{"formula": "(112̄0) BaOsF₆ surface", "sg": "R3̄, No. 148", "case": "3.7 Å film", "xc": "DFT-r2SCAN", "ionization energy [eV]": 5.32}